First-principles data

Calculations on CaLa₂Te₄ (I4̄2d) with r2SCAN+rVV10 yield a centroid of the occupied Te 5p PDOS (E_VBM = 0) of -1.99 eV.

With r2SCAN, we obtain for ScFeRh₄Al₂ (P4/mmm) a g(EF) of 0.19 per eV per atom.

With r2SCAN, we obtain for MnNi₅Zn₄ (P4/mmm) a stiffness matrix element C11 of 194 GPa, a stiffness matrix element C12 of 159 GPa, a stiffness matrix element C13 of 145 GPa, a stiffness matrix element C33 of 206 GPa, a stiffness matrix element C44 of 121 GPa and a stiffness matrix element C66 of 125 GPa.

With r2SCAN+rVV10, we obtain for C5H5N3OS (P21/c) a b-axis hole effective mass of 4.7 m_0, a mh at 9° to [001] of 11 m_0 and an effective mass of holes at 9° to the bc-plane normal of 28 m_0.